Calculated properties

RPBE on r2SCAN geometries predicts that Ca on Ru's site in RuTi (Pm-3m) (remark: not checked against measurements; may not be converged with the cell's size) has a dissolution energy of Ca with elemental bulk Ca and Ru as reference states of 4.60 eV.